DFT results

At the transition-state theory on optB88-vdW//r2SCAN+rVV10 level, tetraisopropoxohafnium adsorbed on methylated amorphous SiO2 (a model of SiOCH), with 2.8 Si-CH3 and 1.4 OH per nm² (1.45 nm² cell) (remark: not checked against measurements; one patch of a glass that a learned potential made; the slab may have a lower form) shows an Arrhenius parameter Ea of molecular desorption at 250 °C of 1.54 eV, a log10 of the molecular desorption rate constant in s⁻¹ at 150 °C of 3.6, a log10 of the molecular desorption rate constant in s⁻¹ at 250 °C of 7.1, a log10 of the molecular desorption rate constant in s⁻¹ at 350 °C of 9.5 and a log10 of the molecular desorption rate constant in s⁻¹ at 450 °C of 11.2.